DFT results

Within r²SCAN, Ag₁₁Al₄Mg₉ (Cmmm, No. 65) is found to have an enthalpy of formation of -0.13 eV per atom.
Tl2SrCuCl5 (Cmc21) was studied in r²SCAN+rVV10, where its enthalpy of formation equals -1.62 eV per atom.
Within r²SCAN, AgAuPt₂ (R-3m, No. 166) is found to have an enthalpy of formation of -0.03 eV per atom.
CuSn4 (I4/mmm) was studied in r²SCAN, where its enthalpy of formation equals 0.13 eV per atom.
K₇O₂₄S₆Ta (R-3, No. 148) was studied in r²SCAN, where its enthalpy of formation equals -1.99 eV per atom.
Within r²SCAN+rVV10, Rh₂Sb₄Sr₃ (C2/m, No. 12) is found to have an enthalpy of formation of -0.88 eV per atom.
LiNp₃O₁₂Tl₂ (R-3m, No. 166) was studied in r²SCAN, where its enthalpy of formation equals -2.32 eV per atom.
Ge₂La₂Pt (C2/m, No. 12) was studied in r²SCAN, where its enthalpy of formation equals -1.10 eV per atom.
Rb2GeTeS2 (C2/m) was studied in r²SCAN+rVV10, where its enthalpy of formation equals -1.00 eV per atom.
AlMg₂ (Cmcm, No. 63) was studied in r²SCAN, where its enthalpy of formation equals 0.03 eV per atom.
Fr₂I₈Pb₃ (C2/m, No. 12) was studied in r²SCAN+rVV10, where its enthalpy of formation equals -1.01 eV per atom.
CaGa₆Zn₆ (Immm, No. 71) was studied in r²SCAN, where its enthalpy of formation equals -0.09 eV per atom.